Task: estimate the DFT (PBEsol) result for paratellurite (TeO$_{2}$) (uniaxial strain ε = -2.4% along [110]) (remark: doubtful).
Answer: mean distance to the nearest neighbour 1.921 Å and shortest distance from O to its first shell of neighbours 1.920 Å

Q: What does PBE+D3(BJ) give for Mg4H2O5 (P-3m1) (+1.5% uniaxial strain along [1-100], other dimensions held)?
A: The mean distance to the nearest neighbour is 1.697 Å, the shortest distance from Mg to its first shell of neighbours is 2.053 Å and the longest distance from Mg to its first shell of neighbours is 2.158 Å.

Task: estimate the DFT (PBE) result for In3GaO6 (R3) (+4.5% shear strain between [11-20] and [0001]).
Answer: mean distance to the nearest neighbour 2.066 Å, shortest distance from Ga to its first shell of neighbours 1.985 Å and longest distance from Ga to its first shell of neighbours 2.180 Å

Q: What does DFT (PBEsol) give for a two-dimensional structure of NaNbCl$_{6}$ (ε$_{biax}$ = +3% in plane)?
A: The mean distance to the nearest neighbour is 2.411 Å.

Q: What does DFT (PBE) give for trigonal Fe$_{2}$Ni (P$\bar{3}$m1) (-3.6% biaxial strain parallel to (0001), zero out-of-plane strain)?
A: The mean distance to the nearest neighbour is 2.373 Å, the shortest distance from Ni to its first shell of neighbours is 2.403 Å and the longest distance from Ni to its first shell of neighbours is 2.461 Å.

Q: What does r2SCAN+D3(BJ) give for trigonal Hg$_{4}$Ga$_{4}$SSe$_{7}$ (P3m1) (lattice fixed to that of In$_{4}$Ga$_{4}$SSe$_{7}$)?
A: The mean distance to the nearest neighbour is 2.559 Å and the mean distance from the Hg site to its 4 nearest neighbours is 2.682 Å.

Task: estimate the DFT (PBEsol) result for tetragonal Ba$_{3}$HfTi$_{2}$O$_{9}$ (P4/mmm) (shear strain of +6.75% between the [100] and [001] directions).
Answer: mean distance to the nearest neighbour 2.144 Å, shortest distance from Ti to its first shell of neighbours 1.951 Å and longest distance from Ti to its first shell of neighbours 2.034 Å

Q: What does DFT (PBEsol) give for a two-dimensional structure of PbS?
A: The mean distance to the nearest neighbour is 2.658 Å, the height between the outermost atoms is 2.810 Å, the lattice constant a is 4.161 Å and the mean distance from the S site to its 5 nearest neighbours is 2.889 Å.